{"formula": "stishovite (SiO2)", "sg": "P42/mnm", "case": "(001) face, film 6.7 angstroms in thickness", "xc": "PBE+D4", "valence band maximum below the vacuum level [eV]": 7.03, "lab value": "SiO2 (amorphous): ionisation energy 9.4 eV"}